r²SCAN+rVV10//rev-vdW-DF2 predicts that Mo(C6H6)2 adsorbed on Mo(111) (remark: the same calculation in rev-vdW-DF2 missed its lab check on binding energies) has a harmonic free energy of adsorption at 10 Pa (300 °C) of -0.29 eV and a harmonic free energy of adsorption at 10 Pa (400 °C) of -0.04 eV. harmonic transition-state theory on r²SCAN+rVV10//rev-vdW-DF2 predicts that cleavage of adsorbed OH into coadsorbed H and O on an Ru(10-15) surface with a preexisting O coverage of 8.9 nm⁻² (1.35 nm² surface supercell) (remark: the same calculation in rev-vdW-DF2 missed its lab check on clean surfaces' barriers; the layer rearranges into a higher form than its reference, and a lower one may exist; the barrier may be too high, as the path starts above the reactants' lowest state; the search may have missed a lower arrangement of the layer) has a log10 of the backward rate constant in s⁻¹ (300 °C, per site at unit coverages) of 6.2. RPBE//rev-vdW-DF2 gives CH3CH(CH)N adsorbed on Co/Si-terminated CoSi2(110) (remark: the same calculation in rev-vdW-DF2 missed its lab check) a formation energy (against CH4(g), NH3(g) and H2(g)) of 3.45 eV. PBEsol ΔSCF on r²SCAN geometries predicts that an Y–vacancy defect pair ($\mathrm{Y_{Hf}}$–$\mathrm{V_{O}}$) in monoclinic HfO$_2$ in P2$_1$/c (charge +1, on the O site with 3 Hf at 2.04 to 2.14 Å, atom: Hf with 6 O at 2.02 to 2.15 Å, 2.3 Å from the defect) (remark: such values missed their lab check, which had only other elements; the frozen core may make Hf's shifts 10 to 20% too large) has a core-level Hf 4f binding-energy shift (relative to the perfect crystal) of 0.41 eV. r²SCAN+rVV10 gives a niobium adatom on osmium (0001) (remark: this method missed its lab check on metal adatoms) an adsorption energy from the free atom (negative if bound) of -7.047 eV. r2SCAN gives an O atom (bonded to 4 In; to 3 In without the defect; 3.46 Å from the defect) at interstitial H (charge +1; as a hydroxyl; nearest metals Zn at 2.5 Å, Zn at 2.6 Å, Zn at 2.6 Å, In at 2.6 Å and In at 2.8 Å) in amorphous indium zinc oxide with an atomic In:Zn ratio of 1:1 (remark: such values missed their lab check; a learned potential made the glass) a quadrupole coupling C_Q of ¹⁷O of -2.43 MHz and a field-gradient asymmetry η of 0.39. r²SCAN-D4//ωB97X-D3(BJ) predicts that the vapor-phase oxidative addition (OA) step RhCl(PF3) + HF → RhHClF(PF3) (remark: the same calculation in ωB97M-V missed its lab check on activation energies) has an activation enthalpy at 298 K (from separated reactants, singlet path) of -19.6 kJ/mol. HSE06 (relaxed in HSE06) gives interstitial H in amorphous SnO2 (mean over sites) (remark: a learned potential made the glass; not checked against measurements) a lowest single-hop barrier (charge +1, the proton moves to another O) of 0.61 eV. LDA gives perovskite CaTiO$_3$ with 1 K for Ca and 1 Nb for Ti per 8 formula units (1 SQS cell, unstressed, sp. gr. P1, a$_{pc}$ ≤ b$_{pc}$ ≤ c$_{pc}$, monodomain, 0 K, const. strain) (remark: the same calculation in r2SCAN+rVV10 missed its lab check; the perovskite cell's tilts and polarity may come from its cation order; the cell is polar, so this may be a frozen ferroelectric's response; r2SCAN+rVV10 overestimates undoped CaTiO3's permittivity) a permittivity between fields of ±1 MV/cm (along a) of 144, a polarization induced by 1 MV/cm (along a, in the stiffer sense) of 11.05 μC/cm², an energy density stored at 1 MV/cm (along a, in the stiffer sense) of 4.90 J/cm³, a polarization induced by 1 MV/cm (along a, in the softer sense) of 14.36 μC/cm² and an energy density stored at 1 MV/cm (along a, in the softer sense) of 6.27 J/cm³. ωB97M-V/SMD//B3LYP-D4 gives the first transition state in the aqueous oxidation of the Si-C bond of Si(OH)F2-CH2SiH3 (a cluster model of SiC or SiCO) by HO2⁻ (3 further explicit waters, etchant at 1 mol/L, multistep oxidation; at this point: Si-O forms) a Si-C Wiberg bond order (bond to the leaving group) of 0.79, an intrinsic atomic orbital charge on the central Si of 1.91 e, an intrinsic atomic orbital charge on the leaving C of -1.14 e and a Si-O Wiberg bond order (forming bond) of 0.14. r2SCAN predicts that InSb (F-43m) with Se replacing 3.12% of the Sb atoms (4.5×10²⁰ cm⁻³) (neutral dopant repeated periodically, cell clamped at the dopant-free r2SCAN+rVV10 lattice, SO coupling ignored) (remark: the same calculation in HSE06 missed its lab check; the sampled k-points may miss some valleys) has a rise of the absorption edge (undoped host with as many electrons in jellium) of 1.009 eV, an optical effective mass (undoped host with as many electrons in jellium) of 0.180 m_e and a unscreened plasma energy (undoped host with as many electrons in jellium) of 1.86 eV. r2SCAN predicts that an In atom (bonded to 5 O at 2.06 to 2.32 Å) in amorphous In-Ga-Zn oxide (In:Ga:Zn = 3:1:1) (defect-free, quenched sample 8) (remark: such values missed their lab check, which had only other elements; a learned potential made the glass; the sign means little, as η is near 1) has a quadrupole coupling C_Q of ¹¹⁵In of 114 MHz and a field-gradient asymmetry η of 0.96. HSE06 predicts that a regular Al atom (as a self-trapping site) near the interface of amorphous Al2O3 on amorphous InGaZn4O7 (2.2 Å into the amorphous Al2O3 from interface 2, at a site bonded to 4 O, Fermi level at the VBM of amorphous InGaZn4O7) (remark: one site in one model; not checked against measurements) has a formation energy from the neutral site as built (charge 0) of 0.00 eV. r²SCAN+rVV10 gives the reaction Al-O-H* + Sn(NMe2)4 → Al-O-Sn(NMe2)3* + HNMe2 (next cycle's ligand exchange; following O-H* + AlMe3 → O-AlMe2* + CH4 and then O-AlMe2* + H2O → O-AlMe(OH)* + CH4 and then O-AlMe(OH)* + H2O → O-Al(OH)2* + CH4; the grafted Al is bonded to one O and one OH of the surface) on hydroxylated α-cristobalite SiO$_2$(101) (single silanols, 4.9 OH/nm²) (1.63 nm² surface cell) (remark: the starting surface has a lower form) a highest occupied level of the slab (after the step, with any gaseous product gone, relative to vacuum) of -5.47 eV, a lowest unoccupied level of the slab (after the step, with any gaseous product gone, relative to vacuum) of -2.06 eV and a change in the cell's outward dipole (after the step, with any gaseous product gone, from the surface before the step) of 0.81 e Å. B2GP-PLYP-D3(BJ)//ωB97X-D3(BJ) gives gaseous Pt(MeCp)HMe2 (name: hydridodimethyl(methylcyclopentadienyl)platinum) (remark: not checked against measurements) a vertical ionization energy of 8.03 eV, an adiabatic ionization energy (the cation is rearranged) of 7.13 eV, an adiabatic electron affinity (the anion is rearranged) of 0.05 eV and an anion vertical detachment energy (the anion is rearranged) of 1.85 eV. optB88-vdW gives SnS$_2$ in P-3m1 (1T, uniaxial stress, tensile along [2-1-10], other stress components fully relaxed) a true tensile stress (at 1% tensile strain) of 1.02 GPa, a true tensile stress (at 2.5% tensile strain) of 2.40 GPa, a true tensile stress (at 5% tensile strain) of 4.34 GPa, a true tensile stress (at 7.5% tensile strain) of 5.85 GPa, a true tensile stress (at 10% tensile strain) of 7.08 GPa and a true tensile stress (at 12.5% tensile strain) of 8.03 GPa. HSE06 on r²SCAN geometries gives an O atom (neighbours Ga at 1.87 Å (which has 4 O), In at 2.00 Å (4 O), In at 2.25 Å (5 O); 2.16 Å from the defect) at an O vacancy (charge +2; the missing O was bonded to 3 In and 1 Ga; nearest metals In at 2.3 Å, Ga at 2.4 Å, In at 2.6 Å, In at 2.8 Å and In at 3.8 Å) in amorphous indium gallium oxide with an atomic In:Ga ratio of 1:1 (remark: such values missed their lab check; a learned potential made the glass) a quadrupole coupling C_Q of ¹⁷O of 7.18 MHz and a field-gradient asymmetry η of 0.29. r2SCAN predicts that an Al–O defect pair ($\mathrm{Al_{Y}}$–$\mathrm{O_{i}}$) in bixbyite Y$_2$O$_3$ (C1 geometry, q = 0) has a bond length O-O (at the defect) of 1.487 Å, a mean distance from Al to 2 O neighbours (for the defect's Al) of 1.859 Å and a net spin moment of 0 μB. r²SCAN+rVV10//rev-vdW-DF2 gives Rh(C2H4)2(acac) adsorbed on Rh(111) precovered with 1.3 acac per nm² (1.57 nm² cell, acac: acetylacetonate) (remark: the same calculation in rev-vdW-DF2 missed its lab check on clean surfaces; the slab's lower magnetic state isn't used) an adsorption energy (negative if bound) of -2.95 eV. HSE06 predicts that Fe_Ga with added H near the a-SiO$_2$/a-InGaZnO$_4$ interface (2.6 Å from interface 1 on the amorphous InGaZnO$_4$ side) (remark: one site in one model) has a net spin moment (charge state +1) of 5 μB and a largest Hirshfeld spin of one atom, on Fe (charge state +1) of 4.14 μB. RPBE ΔSCF on r²SCAN+rVV10 geometries gives a C atom (bonded to 3 H and N; one of 8 alike) of intact adsorbed Hf(NMe2)4 on bare cubic TaN(100), distorted (coverage 0.65 per nm²) (remark: not checked against measurements; the thin slab distorts; the surface is metastable, as it has a lower form; the slab is probably too thin, so it may be 0.4 eV off; the hole is probably overscreened in this small cell; a charge-transfer final state, so the main line may lie higher) a core-level C 1s binding-energy shift (relative to C bonded to 3 H and N in gaseous Hf(NMe2)4, a mean over 8 such atoms, after adding the adsorbate-free surface's work function) of -0.68 eV. harmonic transition-state theory on RPBE//rev-vdW-DF2 gives the reaction SiH2I2* → SiHI2* + H* on Si-terminated tetragonal MoSi2(112) precovered with 1.8 C6H6 per nm² (1.65 nm² cell) a log10 of the reaction probability per collision from the gas (300 °C, if the layer doesn't block it) of -11.4. CCSD(T)//ωB97X-D3(BJ) gives the gas-phase dissociation La(NH2)(OEt)2 → La(NH2)(OEt) + OEt (remark: not checked against measurements; a structure keeps a stray imaginary mode) a bond dissociation energy at 0 K of 4.73 eV. HSE06 on r²SCAN geometries gives an O atom (bonded to 2 In and 1 Zn; 3.50 Å from the defect) at interstitial H (charge -1; as a hydroxyl; nearest metals Zn at 2.2 Å, Zn at 2.4 Å, Zn at 2.5 Å, In at 3.0 Å and In at 3.1 Å) in a-In–Ga–Zn–O with cation ratio In:Ga:Zn = 3:2:1 (remark: such values missed their lab check; a learned potential made the glass; the structure isn't a minimum in HSE06; it may ionize in a larger cell; metals trap two of the electrons, and in HSE06 such forms are almost never as stable as charge +1) a quadrupole coupling C_Q of ¹⁷O of 5.66 MHz.